Within DFT-HSE06, the potassium lanthanum neptunium oxide K$_2$LaNpO$_6$ [I4/m, #87] is found to have a computed min. direct gap of 3.15 eV.